DFT results

- clean Ru(0001), reaction C8H10N* + H2O → PhNMe2 + OH* at a full inhibitor layer of N,N-dimethylaniline (bound by PhNMe2 → C8H10N* + ½ H2; 1.9 per nm²), in-plane cell area 1.57 nm², pressure of the gas 10 Pa: transition-state theory on r2SCAN+rVV10 (remark: this method missed its lab check on layers' densities and losses; a higher saddle may lie on the way) Arrhenius activation energy of the reaction from the adsorbed state (250 °C) 0.89 eV, log10 of the prefactor of the reaction from the adsorbed state in s⁻¹ (250 °C) 10.4, log10 of the rate constant of the reaction from the adsorbed state in s⁻¹ (250 °C) 1.8, log10 of the reverse rate constant in s⁻¹ (250 °C) 2.6, log10 of the reaction probability per collision (250 °C) -11.3
- clean Mo(110), reaction Ru(acac)2(CO)2 → C12H13O6Ru* + H* (by C-H scission; Ru(acac)2(CO)2 = bis(acetylacetonato)dicarbonylruthenium), in-plane cell area 1.54 nm², pressure of the gas 10 Pa: transition-state theory on r2SCAN+rVV10 (remark: this method missed its lab check on sticking probabilities; a lower path may exist; the adsorbed molecule has a nearly broken bond; with estimated vibrations) Arrhenius activation energy of the reaction from the adsorbed state (250 °C) 0.46 eV, log10 of the prefactor of the reaction from the adsorbed state in s⁻¹ (250 °C) 11.9, log10 of the rate constant of the reaction from the adsorbed state in s⁻¹ (250 °C) 7.5
- amorphous HfO₂ bearing 6.7 fluorine atoms per square nanometer, reaction Hf(NMe2)4 → Hf(NMe2)3* + NMe2* (Hf(NMe2)4 = tetrakis(dimethylamido)hafnium), in-plane cell area 1.19 nm², pressure of the gas 10 Pa: transition-state theory on r2SCAN+rVV10 (remark: this method missed its lab check on sticking probabilities; a lower path may exist; one patch of a glass that a learned potential made; the saddle may be that of another motion; the slab has a lower form) Arrhenius activation energy of the reaction from the adsorbed state (250 °C) 1.33 eV, log10 of the prefactor of the reaction from the adsorbed state in s⁻¹ (250 °C) 15.4, log10 of the rate constant of the reaction from the adsorbed state in s⁻¹ (250 °C) 2.6, log10 of the reverse rate constant in s⁻¹ (250 °C) -0.1, log10 of the forward rate per site in s⁻¹, ignoring the reverse reaction (250 °C) 2.6
- a-SiO₂ with a surface OH coverage of 4.1 per nm², reaction [C7H5O2]* + MoO2Cl2 → Cl* + [C7H5O2]MoO2Cl at a full inhibitor layer of benzoic acid (bound by PhCOOH + OH* → C7H5O2* + H2O; 3.4 per nm²), in-plane cell area 1.45 nm², pressure of the gas 10 Pa: transition-state theory on optB88-vdW//r2SCAN+rVV10 (remark: not checked against measurements; a higher saddle may lie on the way; from a constrained structure, not a true saddle; one patch of a glass that a learned potential made; the slab has a lower form; with estimated vibrations) Arrhenius activation energy of the reaction from the adsorbed state (400 °C) 1.60 eV
- clean W(110), reaction [C4H9S]* + MoO2Cl2 → Cl* + [C4H9S]MoO2Cl* at a full inhibitor layer of butanethiol (bound by BuSH → C4H9S* + ½ H2; 6.1 per nm²), in-plane cell area 1.48 nm², pressure of the gas 10 Pa: transition-state theory on rev-vdW-DF2//r2SCAN+rVV10 (remark: not checked against measurements; from a constrained structure, not a true saddle; the adsorbed precursor is ionized, so this holds only at about one per cell; the top may be a constrained point on the way into the layer; with estimated vibrations) Arrhenius activation energy of the reaction from the adsorbed state (400 °C) 2.63 eV, log10 of the rate constant of the reaction from the adsorbed state in s⁻¹ (400 °C) -7.7
- clean Cu(111), reaction Ru(EtCp)(dmpd) → C14H19Ru* + H* (by C-H scission; Ru(EtCp)(dmpd) = (2,4-dimethylpentadienyl)(ethylcyclopentadienyl)ruthenium) at a full inhibitor layer of aniline (bound by aniline → C6H6N* + ½ H2; 5.4 per nm²), less one molecule per cell,, in-plane cell area 1.48 nm², pressure of the gas 10 Pa: transition-state theory on r2SCAN+rVV10 (remark: not checked against measurements; a structure isn't fully relaxed; a surface atom is drawn up, over an unknown barrier; from a constrained structure, not a true saddle; with estimated vibrations) Arrhenius activation energy of the reaction from the adsorbed state (250 °C) 3.19 eV, log10 of the prefactor of the reaction from the adsorbed state in s⁻¹ (250 °C) 14.1, log10 of the rate constant of the reaction from the adsorbed state in s⁻¹ (250 °C) -16.6, log10 of the reaction probability per collision (250 °C) -30.8
- bare TiN(100), reaction Mo(CO)6 → Mo(CO)5* + CO* at a full inhibitor layer of acetylacetone (enol) (bound by Hacac → C5H7O2* + ½ H2; 3.4 per nm²), 1.78 nm² cell, gas at 10 Pa: transition-state theory on optB88-vdW//r2SCAN+rVV10 (remark: not checked against measurements; its electronic state is in doubt; with estimated vibrations) Arrhenius activation energy of the reaction from the adsorbed state (250 °C) 1.55 eV, log10 of the rate constant of the reaction from the adsorbed state in s⁻¹ (250 °C) -4.4, log10 of the forward rate per site in s⁻¹, ignoring the reverse reaction (250 °C) -12.9
- Si(100)-(2×1), with one H on each dimer atom, reaction C4H10O3P* + H2 → BuPO3H2 + H* at a full inhibitor layer of butylphosphonic acid (bound by BuPO3H2 + H* → PC4H10O3* + H2; 5.1 per nm²), 1.18 nm² cell, gas at 10 Pa: transition-state theory on optB88-vdW//r2SCAN+rVV10 (remark: r2SCAN+rVV10 missed its lab check on layers' densities and losses; an upper limit; from a constrained structure, not a true saddle; with estimated vibrations) Arrhenius activation energy of the reaction from the adsorbed state (250 °C) 2.67 eV, log10 of the rate constant of the reaction from the adsorbed state in s⁻¹ (250 °C) -14.8, log10 of the reaction probability per collision (250 °C) -26.8
- hydroxyl-covered wurtzite ZnO(0001) (bridging OH coverage 5.6 nm⁻²), reaction O-H* + RuCp2 → O-Ru(C5H5)* + CpH (RuCp2 = bis(cyclopentadienyl)ruthenium), in-plane cell area 1.08 nm², pressure of the gas 10 Pa: transition-state theory on rev-vdW-DF2//r2SCAN+rVV10 (remark: this method missed its lab check on sticking probabilities; the polar slab has an unscreened field) Arrhenius activation energy of the reaction from the adsorbed state (250 °C) 1.64 eV, log10 of the rate constant of the reaction from the adsorbed state in s⁻¹ (250 °C) -4.3, log10 of the reverse rate constant in s⁻¹ (250 °C) 9.2, log10 of the reaction probability per collision (250 °C) -15.9
- (0001) surface of wurtzite CoO bearing 5.7 bridging OH groups per square nanometre, representing cobalt native oxide, reaction [C4H9O3P]H* + HfCl4 → [C4H9O3P]HfCl3* + HCl at a full inhibitor layer of butylphosphonic acid (bound by BuPO3H2 → PC4H10O3* + H*; 2.8 per nm²), in-plane cell area 1.40 nm², pressure of the gas 10 Pa: transition-state theory on optB88-vdW//r2SCAN+rVV10 (remark: not checked against measurements; from a constrained structure, not a true saddle; the rate leaves out the wait in a deeper state, so may be far too fast; the top is only an upper limit; the top may be a constrained point on the way into the layer; this method nearly closes the oxide's gap; with estimated vibrations) Arrhenius activation energy of the reaction from the adsorbed state (250 °C) 0.78 eV, log10 of the reaction probability per collision (250 °C) 0.0
- amorphous Al2O3 with 7.2 OH per nm², carrying the product of O-H* + Ru(C6H6)(chd) → O-Ru(C6H6)(chd·H)*, reaction Ru(C6H6)(chd·H)* + H2 → Ru(chd·H)(H2)* + C6H6 (with the co-reactant's H-H bond parted), 1.11 nm² cell, gas at 10 Pa: transition-state theory on r2SCAN+rVV10 (remark: not checked against measurements; a higher saddle may lie on the way; a lower path may exist; one patch of a glass that a learned potential made; the slab has a lower form; with estimated vibrations) Arrhenius activation energy of the reaction from the adsorbed state (250 °C) 0.97 eV, log10 of the prefactor of the reaction from the adsorbed state in s⁻¹ (250 °C) 12.0, log10 of the rate constant of the reaction from the adsorbed state in s⁻¹ (250 °C) 2.8, log10 of the reaction probability per collision (250 °C) -10.1
- amorphous Si₃N₄ with surface densities of 4.3 NH₂ and 4.3 NH per nm², reaction [C2H3O2]* + MoCp2H2 → H* + [C2H3O2]MoH(C5H5)2 (MoCp2H2 = bis(cyclopentadienyl)dihydridomolybdenum) at a full inhibitor layer of acetic acid (bound by AcOH + NH2* → C2H3O2* + NH3; 4.3 per nm²), less one molecule per cell,, in-plane cell area 1.16 nm², pressure of the gas 10 Pa: transition-state theory on rev-vdW-DF2//r2SCAN+rVV10 (remark: not checked against measurements; a higher saddle may lie on the way; an unconfirmed saddle; its edge-sharing tetrahedra may be unusually reactive; one patch of a glass that a learned potential made; the slab has a lower form; with estimated vibrations) Arrhenius activation energy of the reaction from the adsorbed state (250 °C) 3.04 eV, log10 of the rate constant of the reaction from the adsorbed state in s⁻¹ (250 °C) -17.8, log10 of the reverse rate constant in s⁻¹ (250 °C) -5.0, log10 of the reaction probability per collision (250 °C) -28.6